First-principles data

Compound & Symmetry & Functional & Result \\
\hline
NbNiZn2 & I4/mmm & r2SCAN + SOC & magnetocrystalline anisotropy constant 0.19 MJ/m³; anisotropy energy E_ani 0.065 meV per magnetic atom \\
PdNi15Ge4 & P4/mmm & r2SCAN + SOC & magnetocrystalline anisotropy constant 0.20 MJ/m³; anisotropy energy E_ani 0.057 meV per magnetic atom; anisotropy field 2.3 T; hardness parameter κ 2.25; theoretical limit of the magnetic energy product (BH)_max 10 kJ/m³ \\
V4SbSe8 & I-4m2 & r2SCAN + SOC & magnetocrystalline anisotropy constant 0.064 MJ/m³; anisotropy energy E_ani 0.030 meV per magnetic atom; anisotropy field 0.53 T; hardness parameter κ 0.94; theoretical limit of the magnetic energy product (BH)_max 18 kJ/m³ \\
Cu4Pt4Ni5 & I4/m & r2SCAN + SOC & magnetocrystalline anisotropy constant 0.91 MJ/m³; anisotropy energy E_ani 0.18 meV per magnetic atom; anisotropy field 6.6 T; hardness parameter κ 3.06; theoretical limit of the magnetic energy product (BH)_max 24 kJ/m³ \\